DFT results

compound	space group	method	remark	result	expt.
K2PdCl4	P4/mmm	PBEsol	-	unit-cell edge length a 6.960 Å; mass density 2.756 g cm⁻³; average nearest-neighbor distance 2.554 Å	a = 7.04, c = 4.1 Å (tetragonal), density = 2.67 g/cm³ (298 K)
zircon-type TiSiO4	-	MS1	-	average volume per atom 9.8 Å³ per atom	-
YHfPt4Al2	P-6m2	r2SCAN	-	electrical resistivity at 300 K 21.6 micro-ohm cm	-
Rb2SrSnPbSe4	Cm	LDA	doubtful: it includes the strain energy of another functional's geometry	E_mix (ref. Rb2SrSn2Se4 and Rb2SrPb2Se4, both C2/m) 0.457 meV/atom	-